{"formula": "α-cristobalite SiO2(101) with 4.9 single silanols per nm²", "case": "band of the skeletal bend at CH bonded to two C and Ru (mixed with the antisymmetric Ru-C stretch of CH bonded to two C and Ru; the higher in wavenumber of 2 such; one mode per cell) at the reacting site after the step Ru(chd)(CO)3 → Ru(chd)(CO)2* + CO (chd = 1,3-cyclohexadiene), 1.6 nm² cell", "xc": "PBEsol", "remark": "not checked against measurements; the product may have lower forms", "IR intensity per cell with the field normal to the surface [km/mol]": 0.2}